DFT results

Crystal  Symmetry  System  Functional  Remark  Result
added Be atom in organosilicate glass (SiCOH), methyl-to-silicon ratio 2:3  -  q = +2, EF = Eg/2 above the VBM, average of the lowest-energy sites of all cells  DD-PBE0 on r²SCAN geometries  not checked against measurements; the glass is a bond-switching model  insertion energy relative to an isolated Be atom -3.06 eV
Au  Fm-3m  F trapped at a vacancy, F next to 12 Au, including the vacancy's formation, F taken from F2 gas  r2SCAN  not checked against measurements  heat of solution without zero-point correction -1.13 eV